First-principles data

[r2SCAN meta-GGA] BaPo (barium polonide) (Fm-3m), (110) surface plane, slab thickness = 12.5 Å: E_vac − E_CBM = 2.4 eV
[r2SCAN meta-GGA] La3Rh2 (R-3): a-axis length = 8.975 Å, lattice constant c = 17.06 Å
[HSE06 hybrid DFT] Cd3Zn2SeTe4 (Imm2), (100) surface, 8.8 Å film: surface energy γ = 0.2 J m⁻²
[DFT (PBEsol)] TiCoPtGa (I-4m2), (100) surface, 7.7 Å film: DOS near EF (about ±0.2 eV) = 0.694 states/eV per atom
[r2SCAN meta-GGA] Sc4Ga3Ge (Pmm2): a-axis length = 3.821 Å, cell length b = 4.062 Å, lattice constant c = 10.14 Å
[MACE-MPA-0 (machine-learned potential)] MgAuF5 (P-1), neutral Mg self-interstitial (Mg_i), 28-atom supercell, referenced to the pure elements: formation energy = -5.6 eV
[vdW-DF-cx] ordered MgAs1.75P0.25 (P1): me* = 0.47 m_e
[PET-MAD-S 1.6 (machine-learned potential)] BaSrCd2Sb2Br2 (P2/m) (remark: doubtful): ΔH_mix relative to SrCdSbBr (R-3m) and BaCdSbBr (R-3m) = -0.666 meV atom⁻¹